r2SCAN predicts that Zr3AgZn2 (space group P4mm) has a ρ(300 K) of 45.2 micro-ohm cm.
PBEsol gives HfO2 (space group P42/nmc) (+1% uniaxial strain along [110]) a wavenumber of the lowest-lying optical phonon at the Brillouin zone centre (negative if imaginary) of 64.23 1/cm, an average high-frequency dielectric constant of 5.183, a mean phonon thermal conductivity κph at a temperature of 300 K of 3.731 W/mK, a κL perpendicular to c at room temperature of 4.023 W/mK, a c-axis component of the lattice thermal conductivity tensor at room temperature of 3.149 W/mK and a lattice thermal conductivity (κxx + κyy + κzz)/3 at room temperature with one isotope per element of 3.734 W/mK. Measurements on unstrained HfO2 (monoclinic, P21/c) find a thermal conductivity of 1.67 W/(m K) (311 K). Measurements on unstrained HfO2 (phase not stated) find an electronic permittivity of 4 (refractive index squared), a thermal conductivity of 1.14 W/(m K) (298 to 698 K) and a thermal conductivity of 1.73 W/(m K) (ceramic, density 9.0 g/cm3).
PET-OMat-S (machine-learned potential) predicts that chalcopyrite CuGaSe2 (+1% biaxial strain in the (100) plane, other dimensions held) has a total energy per atom referenced to zero strain of 1.794 meV/atom and an average of the two in-plane principal stresses (tension taken as positive) of 1.250 GPa.
HSE03 gives CaIrMnSi2 (space group I-4m2) a volume per atom of 17.0 Å^3/atom.
r2SCAN gives ordered In0.5Ga0.5N (space group Pmn21) a volume per atom of 13.3 Å^3/atom.
rMS-RPBEl predicts that ScMoN3 (space group Ama2) has a volume per atom of 13.4 Å^3/atom.
HSE12s gives AlNbO4 (space group I41md) a volume per atom of 10.1 Å^3/atom.
HSE06 gives Y2Rh2PbSi (space group Imma) a formation energy from the elements of -0.93 eV/atom.
HSE06 gives Ag2SbAlTe4 (space group I-4) a computed bandgap of 1.19 eV.
r2SCAN predicts that SnSiGe2 (space group P3m1) (+3% biaxial strain in the (0001) plane) (remark: doubtful: the k-mesh, or the interpolation on it, may be too coarse) has a density of states within about 0.2 eV of the Fermi energy of 0.046 states/eV per atom.
PBEsol gives PtAu (space group Pm-3m) a computed bandgap of 0.00 eV. As measured, Au0.5Pt0.5 (alloy) has a band gap of 0 eV (metallic, no gap).
TPSSh predicts that Ag2NaInBr4 (space group P2/m) has a computed bandgap of 2.18 eV.